Calculated properties

rVV10 run on AlPS4 [C2/m, No. 12], sheet, 2 layers finished: electron affinity = 4.4 eV
DFT-r2SCAN run on RuRh2Al3 [P4/mmm, No. 123], Pb-for-Al substitution (8-fold site), 1 in 12 finished: substitution energy = 3.6 eV
DFT-HSE06 run on YAlSi2(10-11) surface [P-3m1, No. 164], 6.7 Å film finished: calculated band gap = 0.0 eV
DFT-HSE06 run on BaCa(001) surface [P4/nmm, No. 129], 9.0 Å film finished: density of states within about 0.2 eV of the Fermi level = 1.011 states/eV per atom
DFT-PBEsol run on CsGaH4 [Pnma, No. 62] finished: calculated widest gap near the Fermi level = 4.774 eV, calculated gap between filled and empty levels = 4.774 eV
DFT-HSE06 run on Mg2Sc2Cu [I4/mmm, No. 139] finished: calculated band gap = 0.0 eV
r²SCAN+D4 run on Ga6P5Sb [P3m1, No. 156], Zn-for-Ga substitution (site 3 of 6), 1 in 18 finished: substitution energy = 0.4 eV
PBEsol+DMFT run on Hf2Ru [P4/mmm], (110) surface, 4.5 Å film finished: largest lasting moment of a d shell in the paramagnet = 0.061 μB, largest instantaneous moment of a d shell = 1.487 μB, mass enhancement of the quasiparticles = 1.030
DFT-HSE06 run on Au2PdSn [I-4m2, No. 119] (remark: doubtful: it includes the strain energy of another functional's geometry) finished: formation energy = -0.3 eV/atom
DFT-r2SCAN run on BaPtGa2 [R-3m], Sr substituting for Ba, 1 in 8 finished: density of states within about 0.4 eV of the Fermi level = 0.640 states/eV per atom
HISS run on Ga3Al2Sb5(100) surface [C2, No. 5], 4.8 Å film finished: electron affinity = 4.5 eV
DFT (LDA) run on SiSe2 [P21/c], Be substituting for Si (site 2 of 2), 1 in 8 (remark: doubtful: it includes the strain energy of another functional's geometry) finished: substitution energy = 1.0 eV